With WC, we obtain for Sn$_2$GeSi (C2/m, no. 12) (remark: doubtful) a density of states within about 0.2 eV of the Fermi level of 0.072 states/eV per atom.

Calculations on PdNi$_3$Ge$_4$ (Pm, no. 6) (uniaxial strain ∥ [001]: -2.25%) with DFT (LDA) yield a density of states within about 0.2 eV of the Fermi level of 0.281 states/eV per atom.

With PBE+D3(BJ), we obtain for Sn$_2$TiSe$_3$Te$_3$ (P3m1, no. 156) a density of states within about 0.2 eV of the Fermi level of 0.423 states/eV per atom.

Calculations on Cu3Au-type Pt$_3$Zn (uniaxial strain ∥ [001]: +3%) with DFT (r2SCAN) yield a density of states within about 0.2 eV of the Fermi level of 0.904 states/eV per atom, an energy relative to the unstrained cell of 5.582 meV/atom and a uniaxial stress, positive in tension of 4.277 GPa.

With optB88-vdW, we obtain for TaReSe$_4$ (P-6m2, no. 187) a density of states within about 0.2 eV of the Fermi level of 0.764 states/eV per atom.

With DFT (PBEsol), we obtain for Ba2TiNbO6 (P4/mmm) (on the lattice of Ba2HfNbO6) a density of states within about 0.2 eV of the Fermi level of 0.224 states/eV per atom.

Calculations on TaPtS$_4$ (P2/m, no. 10) with r²SCAN+rVV10 yield a density of states within about 0.2 eV of the Fermi level of 0.549 states/eV per atom.

Calculations on HfNi$_2$Si$_2$ (I4/mmm, no. 139) (uniaxial strain ∥ [001]: +2%) with DFT (r2SCAN) yield a density of states within about 0.2 eV of the Fermi level of 0.526 states/eV per atom.

Calculations on C15 CaPt2 (Fd-3m) with DFT (LDA) yield a density of states within about 0.2 eV of the Fermi level of 0.722 states/eV per atom.

Calculations on BiTiO$_3$ (Pm-3m, no. 221) (external pressure of 4 GPa) with DFT (LDA) yield a density of states within about 0.2 eV of the Fermi level of 0.418 states/eV per atom.

With WC, we obtain for Ti$_3$Co$_3$GeSi$_2$ (P-62m, no. 189) a density of states within about 0.2 eV of the Fermi level of 0.737 states/eV per atom.

With optB88-vdW, we obtain for AuTlSe$_2$ (I-4m2, no. 119) (ε$_{biax}$ = -1% in the (001) plane) a density of states within about 0.2 eV of the Fermi level of 0.795 states/eV per atom, a mean Fermi velocity of 3.763 10⁵ m/s, an energy relative to the unstrained cell of 0.427 meV/atom and a mean in-plane stress, positive in tension of -0.192 GPa.

With DFT (PBE), we obtain for a freestanding sheet of HfVSe$_2$Te$_2$ (in the HfTaSe$_2$Te$_2$ lattice) a density of states within about 0.2 eV of the Fermi level of 0.491 states/eV per atom, a spin polarisation near the Fermi level of 68.51 % and a largest spin moment on one atom of 1.370 μB.

With DFT (PBEsol), we obtain for Ba$_2$OsGaO$_6$ (Fm-3m, no. 225) (in the Sr$_2$OsGaO$_6$ lattice) a density of states within about 0.2 eV of the Fermi level of 0.230 states/eV per atom, a spin polarisation near the Fermi level of 24.37 % and a largest spin moment on one atom of 1.141 μB.

With WC, we obtain for CoCu$_2$ (Fm-3m, no. 225) a density of states within about 0.2 eV of the Fermi level of 1.748 states/eV per atom, a mean Fermi velocity of 1.545 10⁵ m/s, a spin polarisation near the Fermi level of -77.22 % and a largest spin moment on one atom of 1.449 μB.

With PBE+D3(BJ), we obtain for HfReS2Se2 (P3m1) a density of states within about 0.2 eV of the Fermi level of 0.535 states/eV per atom.

Calculations on ThAs2 (P4/nmm) with DFT (PBEsol) yield a density of states within about 0.2 eV of the Fermi level of 0.363 states/eV per atom, a shear modulus (Hill average) of 45.48 GPa, a Young's modulus (Hill average) of 118.6 GPa, an elastic constant C11 of 173.7 GPa, an elastic constant C12 of 83.97 GPa and an elastic constant C13 of 67.60 GPa.

Calculations on ZrNb2TiSi4 (Pmm2) with DFT (PBE) yield a density of states within about 0.2 eV of the Fermi level of 0.563 states/eV per atom.

Calculations on rhombohedral Sb (R-3m) (-1.5% biaxial strain in the (0001) plane) with DFT (PBEsol) (remark: doubtful) yield a density of states within about 0.2 eV of the Fermi level of 0.121 states/eV per atom.

Calculations on ε-TaN (P-62m, no. 189) with PW91 yield a density of states within about 0.2 eV of the Fermi level of 0.098 states/eV per atom.

With TPSS, we obtain for TiNi (R-3m, no. 166) (external pressure of 9 GPa) a density of states within about 0.2 eV of the Fermi level of 1.151 states/eV per atom, a mean Fermi velocity of 3.059 10⁵ m/s and an enthalpy relative to the CsCl type structure of 267.1 meV/atom.

Calculations on SrRuO3 (I4/mcm) (+1.2% uniaxial strain along [100]) with DFT (r2SCAN) yield a density of states within about 0.2 eV of the Fermi level of 0.252 states/eV per atom, a spin polarisation near the Fermi level of -86.17 %, a largest spin moment on one atom of 1.431 μB, an energy relative to the unstrained cell of 1.049 meV/atom and a uniaxial stress, positive in tension of 2.387 GPa. In experiments on unstrained SrRuO3 (perovskite, Pnma), the ordered moment is 1.4 μB (for Ru, neutron diffraction).

With DFT (LDA), we obtain for NbReS$_2$Te$_2$ (P-6m2, no. 187) (external pressure of 4 GPa) a density of states within about 0.2 eV of the Fermi level of 0.959 states/eV per atom.

Calculations on rhombohedral TiBiFe2O6 (R3) with DFT (r2SCAN) yield a density of states within about 0.2 eV of the Fermi level of 0.699 states/eV per atom and a largest spin moment on one atom of 3.788 μB.